Simulation summary

| formula | space group | system | functional | mean atomic volume [Å^3/atom] |
|---|---|---|---|---|
| Cs2AuInCl6 | Pmn21 | at a pressure of 2 GPa | GGA-PBE | 29.2 |